Sc9B3InSn2 in P-3m1
functional: TPSS
average DOS within approximately ±0.4 eV of the Fermi level: 0.458 states/eV per atom

CoCuSbAs in P3m1, (11-20) surface, 5.7 Å film
functional: DFT (PBEsol)
computed bandgap: 0.00 eV

In2GaAl2As5 in R3m
functional: AM05
computed lowest direct bandgap: 0.307 eV

GeSiO4 in Pc, (010) face, d_slab = 21.4 Å
functional: DFT (PBE)
mean NN distance: 1.661 Å
slab thickness between the outermost nuclei: 20.92 Å
shortest interatomic contact: 1.624 Å

GeSi11 in P3m1, neutral Si monovacancy (site 10 of 11), 36-atom host supercell
functional: r2SCAN meta-GGA
remark: doubtful
total spin moment per cell: 0.125 μB
maximum local spin moment: 0.070 μB

GaAlN2 in Pmn21, (100) face, d_slab = 7.9 Å
functional: HSE06@PBE
ionization potential (IP): 6.61 eV

zinc blende GaBi, (110) face, d_slab = 11.4 Å
functional: DFT (PBE)
electron work function: 4.11 eV

A7 Sb, (0001) face, d_slab = 11.0 Å
functional: DFT (PBEsol)
mean NN distance: 2.922 Å
slab thickness between the outermost nuclei: 8.925 Å
shortest interatomic contact: 2.917 Å